Computed values

orthorhombic Mg₂Cd₂SeTe₃ (Amm2)
functional: r2SCAN meta-GGA
E_onset (α = 10 μm⁻¹): 2.986 eV
reflectance at 589 nm: 21.26 %
refractive index at 589 nm: 2.699
extinction coefficient κ (λ = 589 nm): 0.170
refractive index at 193 nm: 2.069
extinction coefficient κ (λ = 193 nm): 2.044

orthorhombic TiWCo₅IrAl₄ (Pmmm)
functional: optPBE-vdW
net magnetic moment μ: 0.25 Bohr magnetons per atom

Mg2HgZnTe4 (R3m)
functional: DFT (PBEsol)
K0: 40 GPa

tetragonal MnFe₃Co (I4mm)
functional: vdW-DF-C09
net magnetic moment μ: 2.03 Bohr magnetons per atom

hexagonal-diamond Ge (P6₃/mmc)
functional: HSE06 hybrid DFT
calculated minimum direct band gap: 0.348 eV

monoclinic NaTiSe₄ (P2₁/c), +3% equibiaxial strain in (010), other strain components zero
functional: r²SCAN+D3(BJ)
E_strain: 9.462 meV/atom
average in-plane stress (tensile positive): 1.969 GPa

tetragonal CdSc₂Zr (P4/mmm), +0.75% biaxial strain parallel to (001)
functional: r2SCAN meta-GGA
DOS near EF (about ±0.2 eV): 0.946 states/eV per atom
⟨vF⟩: 2.483 10⁵ m/s
E_strain: 0.353 meV/atom
average in-plane stress (tensile positive): 0.571 GPa

orthorhombic MnFe₃Ni₈ (Fmmm)
functional: MACE-MPA-0 (machine-learned potential)
volume per atom: 11.3 Å3/atom

Ge5Si7C4 (Pm), at 5 GPa
functional: TM
DOS near EF (about ±0.4 eV): 0.098 states/eV per atom

TaTiMn4B2 (Amm2), +2.4% uniaxial strain along [100]
functional: DFT (PBEsol)
DOS near EF (about ±0.2 eV): 0.878 states/eV per atom
spin polarization around the Fermi energy: -15.49 %
highest spin moment of any atom: 0.314 μ_B
E_strain: 7.479 meV/atom
axial stress under uniaxial loading (tensile positive): 9.495 GPa

orthorhombic WCoFe₆ (Fmmm)
functional: DFT (PBEsol)
remark: doubtful
formation energy from the elements: 0.08 eV atom⁻¹

trigonal Mn₃Si₂Te₆ (P3̄1c)
functional: r2SCAN meta-GGA
remark: not the ground state
formation energy from the elements: -0.36 eV atom⁻¹